O vacancy with added N near the amorphous La2O3/amorphous SiO2 interface, depth in a-La2O3 = 1.8 Å, relative to interface 1 by TASK (remark: one site in one model; shallow levels aren't counted; the passivant doesn't stay bonded at the defect; the defect moves or rebonds away from this site; includes a wider rearrangement of the stack; a more oxidized form may be more stable; its depth differs with its charge) → stable charge state at the a-La2O3 VBM 5 e, equilibrium defect charge in the n-type limit, EF = EC of amorphous La2O3 -1 e